compound, space group, system, theory, remark, result
Zr2N, R-3m, -, HSE06, without LO-TO splitting, ω_max(Γ) 545 1/cm
hexagonal ZrO, P-62m, +5.4% shear strain between [0001] and [1-100], PBEsol, -, lowest ω_opt(Γ) (< 0 if imaginary) 186.4 1/cm
NbW2Mo9, Immm, -, r2SCAN, -, DOS within ~0.4 eV of EF 0.535 states/eV per atom
B4P3N, Imm2, +1% biaxial strain in the (010) plane, DD-RSH-CAM, -, calculated minimum direct energy gap 1.255 eV